Calculated properties

wurtzite AlN with 8.33% Mg and 8.33% Zr on the cation sublattice, (0001) epitaxial film, 0% biaxial strain, alloy modeled by one Al40Mg4Zr4N48 SQS; r2SCAN+rVV10; mean in-plane Born effective charge of Al (plane normal to c) 2.57 e; mean c-axis Born effective charge of Al 2.73 e; mean in-plane Born effective charge of Mg (plane normal to c) 1.83 e; mean c-axis Born effective charge of Mg 2.07 e; mean in-plane Born effective charge of Zr (plane normal to c) 3.81 e; mean c-axis Born effective charge of Zr 4.20 e
the aqueous cleavage of the Si-N bond of Si(NH2)2(OH)-NHSiH3 (a cluster model of silicon nitride) by water (helped by NH3), 3 further explicit waters, etchant at 1 mol/L, associative path; LC-ωPBE-D3(BJ)/SMD//B3LYP-D4 (remark: this method missed its lab check); Gibbs free energy of the reactant complex relative to the separated reactants at 25 °C 20.6 kJ mol⁻¹; ΔG‡(TS1) vs. separated reactants (Si–O formation + H transfer, 25 °C) 52.7 kJ mol⁻¹; relative Gibbs energy of intermediate 1 (adduct, 25 °C, separated reactants = 0) 52.8 kJ mol⁻¹; ΔG(separated reactants → adduct Int2) at 25 °C -3.9 kJ mol⁻¹; relative Gibbs energy of the third transition state (hydrogen transfer, 25 °C, separated reactants = 0) 37.3 kJ mol⁻¹; relative free energy ΔG of the adduct INT3 at 25 °C with the separated reactants as reference 37.2 kJ mol⁻¹
the reaction Ru(Me-amd)2* → Ru(CH3NC(CH2)NCH3)(Me-amd)* + H* on Ru(10-11), Me-amd: N,N'-dimethylacetamidinate; optB88-vdW//rev-vdW-DF2 (remark: this method puts whole depositions too far uphill); ΔEr (each adsorbed species calculated separately) -0.37 eV
aqueous cleavage of the Si-H bond of Si(AsH2)(SiH3)(OH)-H (a cluster model of silicon with arsenic) by F⁻, associative attack at 1 molar etchant, with 3 more water molecules included explicitly; PBE0-D3(BJ)/SMD//B3LYP-D4 (remark: this method missed its lab check); Gibbs free energy of the reactant complex relative to the separated reactants at 25 °C 17.0 kJ mol⁻¹; Gibbs energy of activation Δ‡G for TS1 measured from the isolated reactants (formation of the Si-F bond, 25 °C) 47.6 kJ mol⁻¹; relative Gibbs energy of intermediate 1 (adduct, 25 °C, separated reactants = 0) 28.7 kJ mol⁻¹; ΔG(isolated reactants → transition state 2) for cleavage of the Si–H bond at 25 °C 85.1 kJ mol⁻¹; ΔG of the second intermediate vs. separated reactants (bond broken, new group bound to the center, 25 °C) 59.8 kJ mol⁻¹; Gibbs free energy of the product complex relative to the separated reactants at 25 °C -36.4 kJ mol⁻¹
thermal ALD of RuAl on Al-terminated RuAl(100) from Ru(dmbd)(CO)3, then Al(CH3CH(CH2)CH3)3, doses: 10 Pa for 2 s then 100 Pa for 10 s, with 5 s purges, dmbd: 2,3-dimethylbutadiene; a mean-field microkinetic model on RPBE//rev-vdW-DF2 (worse than guessing on published processes) (remark: this model missed its lab check; growth from the precursor alone may be false; the model has no sink for the precursor's carbon, so any that stays limits growth; no growth of RuAl; that may be false, as this functional puts deposition too far uphill); net Al atom uptake per ALD cycle at 100 °C 0.00 atoms/nm²; net Ru atom uptake per ALD cycle at 100 °C 0.00 atoms/nm²; net Al atom uptake per ALD cycle at 200 °C 0.00 atoms/nm²; net Ru atom uptake per ALD cycle at 200 °C 0.00 atoms/nm²; net Al atom uptake per ALD cycle at 300 °C 0.00 atoms/nm²; net Ru atom uptake per ALD cycle at 300 °C 0.00 atoms/nm²
an isolated pair of neutral Zn and Y atoms, lowest electronic state found, spin-unrestricted; scalar-relativistic LDA (remark: unlike r2SCAN's); excess of α over β electrons at an interatomic distance of 0.6 Å 3; excess of α over β electrons at an interatomic distance of 1.2 Å 1; excess of α over β electrons at an interatomic distance of 1.3 Å 1; excess of α over β electrons at an interatomic distance of 1.4 Å 1; excess of α over β electrons at an interatomic distance of 2.6 Å 1
amorphous Si3N4 with 4.3 NH2 and 4.3 NH per nm², reaction N-H* + Hf(OiPr)4 → N-Hf(OiPr)3* + iPrOH (Hf(OiPr)4 = tetraisopropoxohafnium) at a full inhibitor layer of acetic acid (bound by AcOH + NH2* → C2H3O2* + NH3; 4.3 per nm²), 1.16 nm² cell, gas at 10 Pa; transition-state theory on optB88-vdW//r2SCAN+rVV10 (remark: not checked against measurements; its edge-sharing tetrahedra may be unusually reactive; one patch of a glass that a learned potential made; the slab has a lower form; with estimated vibrations); log10 of the reverse rate constant in s⁻¹ at 250 °C 8.9; log10 of the reaction probability at 250 °C -13.5
BCl2 adsorbed on Mo(110) precovered with 23.2 B per nm², 1.12 nm² cell; optB88-vdW//rev-vdW-DF2 (remark: the same calculation in rev-vdW-DF2 missed its lab check on clean surfaces); formation energy w.r.t. HCl(g) + BH3(g) + H2(g) -2.85 eV
rutile titania (space group P42/mnm), v(O), charge +1, spin 1/2, about Cs symmetry, nucleus: O with 3 Ti at 1.87 to 1.99 Å, 1.99 Å from the atom with the most spin; r2SCAN on HSE06 geometries (remark: the defect's images may have set the spin's place; its structure isn't quite that of the measured centre; the sign means little, as η is near 1); nuclear quadrupole coupling constant of ¹⁷O 1.01 MHz
single Mo adatom on a free-standing pristine 1T-TiS2 monolayer, in the ground-state configuration; r2SCAN+rVV10; distance from the sheet's mid-plane 1.11 Å; q_Bader(Mo) 0.98 e; m_Hirshfeld(Mo) 0.00 Bohr magnetons; total spin magnetic moment 0 Bohr magnetons; shortest molybdenum–sulfur distance 2.32 Å; shortest molybdenum–titanium distance 2.53 Å
silicon, Al(Si)-N(Si) associate, charge -1, spin 1/2, about Cs symmetry, nucleus: Si with 4 Si at 2.35 to 2.36 Å, 5.84 Å from the atom with the most spin, mean of 2 alike; PBEsol on HSE06 geometries; ∫(ρ↑ − ρ↓) dV over the atom's Voronoi cell 0.018 electrons
amorphous oxide with a metal composition of In:Ga:Zn = 4:1:1, Zn atom (bonded to 4 O at 1.91 to 2.13 Å), quenched, defect-free, sample ID 4; r2SCAN (remark: such values missed their lab check; a learned potential made the glass); QCC C_Q for Zn-67 -26.9 MHz; ηQ 0.57
formation of CO* and OH* from COOH* on the Mo/N-terminated (001) facet of β-phase Mo2N; harmonic transition-state theory on r2SCAN+rVV10//rev-vdW-DF2 (remark: the same calculation in rev-vdW-DF2 missed its lab check on barriers); lg(k_fwd/s⁻¹) at 200 °C 11.5; lg(k_fwd/s⁻¹) at 300 °C 11.8; lg(k_fwd/s⁻¹) at 400 °C 12.0; common logarithm of the rate constant of the back reaction in s⁻¹ per site, at 300 °C and unit coverages 5.4
amorphous oxide with a metal composition of In:Ga:Zn = 1:2:1, Ga atom (bonded to 4 O at 1.79 to 1.90 Å) (the higher in coupling of 2 such), quenched, defect-free, sample ID 1; r2SCAN (remark: such values missed their lab check; a learned potential made the glass; the sign means little, as η is near 1); ⁷¹Ga C_Q 30.8 MHz; ηQ 0.90
amorphous In-Ga-Zn oxide (In:Ga:Zn = 3:2:1), O atom (bonded to 3 In and 1 Zn; 3.94 Å from the defect) at an O vacancy holding two H (charge +2; as one H on metal and a hydroxyl; the missing O was bonded to 2 In and 1 Zn; nearest metals In at 1.9 Å, Zn at 2.3 Å, In at 2.6 Å, Ga at 2.9 Å and Ga at 3.3 Å); HSE06 on r2SCAN geometries (remark: such values missed their lab check; a learned potential made the glass); ¹⁷O C_Q 3.32 MHz
gaseous AsOCl2, name: dichlorooxoarsenic; r2SCAN-D4//ωB97X-D3(BJ) (remark: not checked against measurements); IE_v 10.59 eV; AIE 9.67 eV; E(neutral) − E(anion) with both at the neutral equilibrium geometry 3.43 eV; EA_ad 4.08 eV; VDE (anion) 4.40 eV